Calculated properties

Compound  Symmetry  Theory  Remark  Energy of mixing from Ba3In4O9 and Sr3In4O9 in the R32 structure [meV/atom]
Ba2SrIn4O9  R32  r2SCAN meta-GGA  doubtful: the cell and its end members may not have kept one structure  14.94